Calculated properties

1. rock-salt BN: PET-OMat-S (machine-learned potential) (remark: doubtful: it includes the strain energy of another functional's geometry) energy relative to the P63/mmc phase 1823 meV per atom
2. CuSe [F-43m]: DFT-PBE (remark: doubtful: it includes the strain energy of another functional's geometry) energy relative to the P63/mmc phase -5.61 meV per atom